First-principles data

Calculations on a C atom (in C8H25N4Zr; bonded to 3 H and N; one of 8 alike) of reacted Zr(NMe2)4 (turned into C8H25N4Zr (with H from the slab, on O)) on α-SiO₂(0001) (quartz) with 9.7 geminal Si–OH groups per nm² (0.70 nm⁻² coverage) with HSE06 ΔSCF on r2SCAN+rVV10 geometries (remark: its lab check passed, but had no case like this; other products may be lower) yield a C 1s core ionization energy (relative to the vacuum level of the surface with no adsorbate, calibrated using one experimental peak) of 290.70 eV.
With B2GP-PLYP-D3(BJ)//ωB97X-D3(BJ), we obtain for the gas-phase dissociative electron attachment e⁻ + ZrMe(OMe) → Zr(OMe) + CH3⁻ (remark: not checked against measurements; a ground state's spin is unsure; spin-contaminated) a thermochemical threshold Eth(0 K) of 2.81 eV.
With DLPNO-CCSD(T)/CBS//B3LYP-D4 plus ωB97M-V/SMD solvation, we obtain for the aqueous cleavage of the Si-H bond of Si(BH3⁻)(SiH3)(OH)-H (a cluster model of silicon with boron) by HF2⁻ (3 further explicit waters, etchant at 1 mol/L, direct path with no adduct) (remark: this method missed its lab check; continuum solvation is poor at so high a charge) a free energy of the pre-reaction complex with respect to the isolated reactants at 25 °C of 28.0 kJ/mol, a free energy barrier measured from the isolated reactants at 25 °C for forming Si–F and breaking Si–H with H transfer of 108.2 kJ/mol and a G(product complex) − G(separated reactants) at 25 °C of -63.8 kJ/mol.
Calculations on a free-standing (011) film of 8 cation layers cut from polar orthorhombic (Pca21) ZrO2 (polar axis c, with 3 HCl taken up on each face per 38 Å² cell) with r2SCAN+rVV10 (remark: not checked against measurements; it may have no barrier to the lower form; only metastable) yield a cation interlayer distance d_7,8, counted from the positive polar face of 1.597 Å.
Calculations on an O atom (bonded to 2 Si at 1.62 to 1.72 Å and 1 Mo at 2.42 Å; 2.3 Å into the amorphous SiO2 from the electrode's outer plane) in a stack of Mo(110)/a-SiO₂/Mo(110) (+1.8 O/nm²) with LAK ΔSCF on r2SCAN geometries (remark: atoms' shifts narrowly missed their lab check; one small model of the interface; the stack has a lower, rebuilt form; the oxide's binding energies are probably too high) yield an O 1s CEBE (zero at EF, scale calibrated to one measured line) of 532.40 eV.
With B3LYP-D4/C-PCM, we obtain for the second transition state in the aqueous cleavage of the Si-H bond of Si(SiH3)(NH2)(OH)-H (a cluster model of silicon with nitrogen) by HF (3 further explicit waters, etchant at 1 mol/L, associative path; at this point: Si-H breaks and 3 H transfers) a length of the Si–H bond to the leaving group of 1.671 Å and an abs(ν_imag) of 828 1/cm.
Calculations on an O atom (bonded to 2 In and 1 Ga; 3.67 Å from the defect) at interstitial H (charge -1; as a hydroxyl; nearest metals Zn at 2.1 Å, Zn at 2.3 Å, Ga at 2.3 Å, In at 2.7 Å and In at 3.0 Å) in amorphous indium gallium zinc oxide with an atomic ratio of In:Ga:Zn = 2:1:1 with DFT (r2SCAN) (remark: not checked against measurements; a learned potential made the glass; it may ionize in a larger cell; metals trap two of the electrons, and in HSE06 such forms are almost never as stable as charge +1; without the cell's charged background, about 0.2 eV higher per unit of positive charge; with the core hole its sign may differ) yield a ΔEB(O 1s, initial state) with respect to the pristine-film O average of -0.48 eV and an initial-state O 1s core-level binding energy shift relative to the same atom in the defect-free structure of -0.11 eV.
Calculations on the V_Ga–Hᵢ complex in InGaZnO₄ [P2/m] (Ga and Zn ordered in rows, charge -2, Cs symmetry, local vibrational mode: the 2nd highest of 3, a bend or wag of H across its bond to O) with HSE06 at r2SCAN's lattice yield a harm. freq. of 979 1/cm.